Computed values

When an In atom (neighbours O at 2.10, 2.14, 2.18, 2.30 and 2.50 Å; H at 1.83 Å; nearest metal In at 3.17 Å; 1.83 Å from the defect) at an O vacancy holding two H (charge +2; as one H on metal and a hydroxyl; the missing O was bonded to 4 In; nearest metals In at 2.1 Å, In at 2.2 Å, In at 2.7 Å, In at 3.1 Å and In at 3.5 Å) in a-In-Zn-O (cation ratio In:Zn = 2:1) is calculated with r2SCAN (remark: not checked against measurements; a learned potential made the glass; without the cell's charged background, about 0.2 eV higher per unit of positive charge; with the core hole its sign may differ), the initial-state In 1s binding energy relative to the average for indium in the defect-free film is 0.21 eV and the In 1s binding energy shift in the initial-state approximation, relative to the same atom without the defect is 0.16 eV. We ran ωB97M-V//ωB97X-D3(BJ) on the product complex of the gas-phase reaction Hf(N(CH3)2)3Cp + SiH3NHSiH3 → Hf(N(SiH3)2)(N(CH3)2)2Cp + HN(CH3)2 (singlet; second reactant: a molecular model of an imide bridge; surface modeled: silicon nitride) (remark: not checked against measurements) and found that its H_rel (298 K, separated reactants as zero) is -72.3 kJ mol⁻¹. We ran scalar-relativistic ωB97M-V on a neutral Se atom interacting with a neutral Re atom in vacuum (lowest-lying state found, central collision (b = 0), energy in the centre-of-mass frame) (remark: not checked against measurements; lacks spin-orbit coupling, which matters here) and found that its r_min(E = 1 eV) is 1.817 Å, its r_min(E = 3 eV) is 1.745 Å, its r_min(E = 10 eV) is 1.601 Å, its r_min(E = 30 eV) is 1.407 Å, its r_min(E = 100 eV) is 1.153 Å and its r_min(E = 300 eV) is 0.913 Å. When a vacancy of Ba paired with a vacancy of O at the 180° domain wall on (100) in tetragonal BaTiO3 (with a and b clamped to SrTiO3, charge 0, defect at (0, 0, 0) and (-0.5, -0.5, 0) of the non-polar parent's cell, one defect per 65 Å² of wall) is calculated with r2SCAN on r2SCAN+rVV10 geometries (remark: not checked against measurements; the defect partly reverses its neighbours), the trapping energy of the defect at the domain wall, positive if attractive is 0.052 eV and the magnitude of the defect energy difference between the two domains is 0.000 eV. We ran HSE06 on a carbon-for-oxygen substitution neighboring a tin-for-silicon substitution in alpha-quartz SiO₂ (charge -1, spin 1/2, about C1 symmetry, nucleus: O with 2 Si at 1.60 to 1.64 Å, 2.81 Å from the atom with the most spin) and found that its smallest-magnitude principal value of the ¹⁷O hyperfine tensor is -3.12 MHz, its ¹⁷O principal hyperfine coupling constant (middle by magnitude) is -3.30 MHz, its ¹⁷O principal hyperfine coupling constant (largest in magnitude) is -19.6 MHz and its A_iso^core(¹⁷O) is 4.21 MHz. We ran rev-vdW-DF2 on Ta(HCl)NCl₄(ads) on nitrogen-terminated ε-TaN(10-11) (remark: some starts fell apart, so it may be short-lived) and found that its net Bader charge of the adsorbate is -1.35 e, its ΔΦ_ads at an area of 1.12 nm² per adsorbate is 0.07 eV and its wavenumber of the stiffest harmonic adsorbate mode is 2737 cm⁻¹. We ran r2SCAN on interstitial F atom at a coherent twin interface on the (10-12) plane of Ru [P6₃/mmc] (remark: not checked against measurements) and found that its segregation energy at the lowest-energy site in the fault (negative = bound) is -1.962 eV. We ran r2SCAN+rVV10 on HCl adsorbed on bare rutile GeO2(110) (coverage 0.93 per nm², reacted: split into Cl (on Ge) and H (on O), 1 Cl-H bond opened) and found that its shortest Cl_ads–Ge_surf bond distance is 2.23 Å, its shortest H_ads–O_surf bond distance is 0.98 Å and its O-H(surf)···Cl hydrogen bond length (shortest, H···Cl) is 2.22 Å.